Calculated properties

1. interstitial N at the RhAl(110)/O-terminated α-quartz SiO₂(0001) interface, one solute atom per 1.25 nm², matched at 10:6 surface cells, rotated by 0°, SiO2 strained by 0.9% and -1.1%: r2SCAN meta-GGA (remark: not checked against measurements; an idealized interface, with no sites tried inside the SiO2; the partner has distorted; the conductor would break within itself first; the fracture surfaces are metastable; the bare oxygen-rich face may have a lower form) free-surface segregation energy from an interstitial site in bulk RhAl (negative if bound) (solute on the RhAl fracture surface) -3.41 eV